compound, space group, method, remark, E_f [eV per atom]
ordered In₁.₅Ga₀.₅S₃, R3, r2SCAN meta-GGA, -, -0.71
Pb2 Se1 Sn1 Te2, Imm2, SevenNet-0 (machine-learned potential), -, -0.44
ordered CuMgAs₀.₂₅P₀.₇₅, P-43m, MACE-MPA-0 (machine-learned potential), -, -0.34
Bi2 Cu3 P1 S6, P-3m1, GGA-PBEsol, -, -0.19
LuTaO4, Cmmm, LAK, -, -3.52
C3 O8 Ti1, C2, BLYP, doubtful: it includes the strain energy of another functional's geometry, -1.35
N2 O1 Si1 Ti1, Cm, MACE-MPA-0 (machine-learned potential), -, -1.77
Cu4SiCO6, C2, WC, -, -0.98